We ran r2SCAN on copper chromium rhodium selenide (CuCr<sub>4</sub>RhSe<sub>8</sub>) in F-43m and found that its nearest-neighbour Cu–Se distance is 2.39 Å, its nearest-neighbour Rh–Se distance is 2.41 Å and its nearest-neighbour Cr–Se distance is 2.50 Å.